Calculated properties

Formula  Symmetry  System  Method  Remark  E_form [eV]
Al1 Zn7  #225  v_Al^{0}, supercell of 32 atoms, under aluminum-rich conditions  PET-OMAD-S (machine-learned potential)  -  0.4
ordered In0.75Ga0.25Te0.25S0.75  #6  S_Te^{0}, 32-atom simulation cell, with respect to the elemental phases  MACE-MPA-0 (machine-learned potential)  doubtful: it relaxed to a cell whose proportions differ from the given one's by over 8%  -0.6
Ir1 Y1 Zn1  #63  Zn_Ir^{0}, 36-atom simulation cell, with respect to the elemental phases  OFR2  doubtful: it includes the strain energy of another functional's geometry  0.8
Nb5Si2P  Fmmm  neutral P-on-Si antisite, 32-atom cell, from the pure elements  WC  doubtful: it includes the strain energy of another functional's geometry  -0.5
Mg2 O1 S1  #59  H_i^{0}, 32-atom simulation cell, with respect to the elemental phases  LAK  doubtful: it includes the strain energy of another functional's geometry  4.2
Bi2Sb2Se3Te3  C2/m  neutral Sb vacancy, 30-atom cell, from the pure elements  rMS-RPBEl  doubtful: it includes the strain energy of another functional's geometry  1.9
Ca1 Cl1 O1  -  v_Cl^{0} in a sheet, 24-atom simulation cell, with respect to the elemental phases  MS0  doubtful: it includes the strain energy of another functional's geometry  2.7
La1 Ru4 Y1  #216  v_Ru^{0}, 24-atom simulation cell, with respect to the elemental phases  DFT-r2SCAN  -  1.2
Al1 Pd3 Pt4  #139  v_Pd^{0} (next to 4 Al and 8 Pt), 32-atom simulation cell, with respect to the elemental phases  r2SCAN+D3(BJ)+SOC  doubtful: it includes the strain energy of another functional's geometry  1.3
ordered Sn0.125Ge0.875Se0.875Te0.125  #25  Se_i^{0}, 32-atom simulation cell, with respect to the elemental phases  DFT-PBEsol  -  2.1
Co1 La1 O6 Po1  #149  La_i^{0}, 27-atom simulation cell, with respect to the elemental phases  r2SCAN+rVV10  doubtful: it includes the strain energy of another functional's geometry  -0.9
Cs1 F6 Li1 Zr1  #149  O_i^{0}, 27-atom simulation cell, with respect to the elemental phases  DFT-r2SCAN  -  2.5
MgCo  Fd-3m  neutral Co vacancy (site 2 of 2), 24-atom cell, Mg-rich  r2SCAN+rVV10  doubtful: it includes the strain energy of another functional's geometry  0.9
Bi1 Ni1 Y1  #119  Ni_Bi^{0}, +2% biaxial (001) strain, 24-atom supercell, elemental reference states  PET-OMat-S (machine-learned potential)  -  2.9
Al1 Ir2 Zn1  #123  v_Ir^{0}, 32-atom simulation cell, with respect to the elemental phases  r2SCAN+D3(BJ)-ATM  doubtful: it includes the strain energy of another functional's geometry  1.9
Al2 In1 P3  #146  v_P^{0} (site 3 of 4), 48-atom simulation cell, with respect to the elemental phases  r2SCAN+D3(BJ)-ATM  -  4.3
Te2 Ti3  #139  v_Ti^{0} (10-fold site), supercell of 45 atoms, under titanium-rich conditions  mBEEF  doubtful: it includes the strain energy of another functional's geometry  2.3
V5RuSi2  P-4m2  neutral Ru vacancy, 32-atom cell, from the pure elements  PET-OMat-S (machine-learned potential)  -  3.2
ordered In0.25Ga0.5Al0.25Sb  #121  H_i^{0}, 32-atom simulation cell, with respect to the elemental phases  DFT-PBEsol  -  1.2
In1 S1 Se1  #14  v_Se^{0}, 24-atom simulation cell, with respect to the elemental phases  SOGGA11  doubtful: it includes the strain energy of another functional's geometry  0.2
Al5 Ga3 N7 P1  #156  P_Ga^{0} (site 3 of 3), 48-atom simulation cell, with respect to the elemental phases  DFT-PBEsol  -  3.0
MgY4Ga3  P4/mmm  neutral Ga vacancy (site 2 of 3), 32-atom cell, from the pure elements  DFT-HSE06  doubtful: it includes the strain energy of another functional's geometry  2.6
Mo1 N2 Zr1  #148  v_Mo^{0} (site 2 of 2), 48-atom simulation cell, with respect to the elemental phases  DFT-HSE06  doubtful: it includes the strain energy of another functional's geometry  1.3
Cr1 Mn4 W1  #216  Cr_W^{0}, 24-atom simulation cell, with respect to the elemental phases  DFT-r2SCAN  doubtful: the cells may differ in a second way, such as a distortion that only some of them made, so their differences needn't come from the stated change  0.9
Cd2 Mg1 S2 Te1  #156  v_Cd^{0} (next to 4 S), 24-atom simulation cell, with respect to the elemental phases  SevenNet-l3i5 (machine-learned potential)  -  2.4
Sc6IrO12  R-3  neutral O vacancy (3-fold site), 38-atom cell, from the pure elements  DFT-r2SCAN  -  2.7
Al1 Au8 Pd2  #2  v_Au^{0} (site 1 of 4), 33-atom simulation cell, with respect to the elemental phases  DFT-r2SCAN  -  0.7
Cl1 Cu1 H3 N1  #199  v_Cu^{0}, 48-atom simulation cell, with respect to the elemental phases  DFT-HSE06  doubtful: it includes the strain energy of another functional's geometry  2.2
Al1 Pd2 Y1  #194  Y_Al^{0}, 32-atom simulation cell, with respect to the elemental phases  DFT-r2SCAN  -  1.0
Ba2 Bi2 Cd1  #36  v_Ba^{0} (7-fold site), 30-atom simulation cell, with respect to the elemental phases  DFT-r2SCAN  -  4.0
ordered Zr0.25Ti0.75Si0.875Ge0.125  #8  Zr_Ti^{0} (site 5 of 5), 32-atom simulation cell, with respect to the elemental phases  DFT-r2SCAN  -  -0.4
Al6 Ba1 Rh1  #123  Rh_i^{0}, 32-atom simulation cell, with respect to the elemental phases  DFT-HSE06  doubtful: it includes the strain energy of another functional's geometry  -2.1